{"formula": "LiIn", "sg": "Pm-3m", "xc": "DFT-LDA", "longitudinal acoustic velocity (polycrystalline average) [km/s]": 3.629, "polycrystalline shear wave velocity [km/s]": 2.106, "Debye temperature from elastic constants [K]": 266.3}